Simulation summary

tantalum aluminum carbide Ta2AlC (P63/mmc), vacancy-mediated migration of vanadium, occupying the Al lattice site, associated with a missing Al atom | PBEsol on r2SCAN geometries | local magnetic moment on V in the most stable configuration: 0 μ_B